Simulation summary

Within r²SCAN, Co5B2P (space group I4/mcm) is found to have an E_form of -0.25 eV per atom.
Zr6Ru5Pd (space group Immm, No. 71) was studied in r²SCAN, where its color coordinate L* equals 74, its a* (CIELAB colour) equals 4, its CIELAB b* equals 0.00 and its C* equals 4.
Within HSE06, LiCrS2 (space group P-3m1) is found to have a calculated lowest direct bandgap of 2.77 eV.
Within r²SCAN, SrPt3Cu2 (space group P6/mmm) is found to have a Pt 5d orbital occupancy per atom of 9.2, a barycentre of the filled part of the Pt 5d band referenced to the Fermi energy of -3.03 eV, a Cu 3d orbital occupancy per atom of 9.8 and a barycentre of the filled part of the Cu 3d band referenced to the Fermi energy of -2.47 eV.
Within r²SCAN, the 193Ir Mössbauer spectrum of La2Ir4Sn3Ge (space group P-4m2, No. 115) is found to have an average Mössbauer isomer shift (IS) referenced to iridium metal of -0.18 mm/s.
Within r²SCAN, Zr3Ti4 (space group P63/m) is found to have a main component V_zz of the EFG tensor at Zr of 5.35 ×10²¹ V/m², a η_Q(Zr) of 0.59, a magnitude of C_Q(Zr) of 22.8 MHz and a highest zero-field quadrupole resonance frequency of the Zr nuclei of 6.45 MHz.
Within HSE06, Cs3Ce2AgSe6 (space group C2/m, No. 12) is found to have a calculated band gap E_g of 1.53 eV.
Within r²SCAN, Ti3NiC (space group Cmcm, No. 63) is found to have an avg. Bader vol. (Ti) of 10.6 Å3, an avg. Bader vol. (Ni) of 20.6 Å3 and an avg. Bader vol. (C) of 13.3 Å3.